Task: estimate the r2SCAN result for the Σ53 (720)[001] symmetric tilt grain boundary in fcc Cu.
Answer: minimum Cu-Cu distance 2.29 angstrom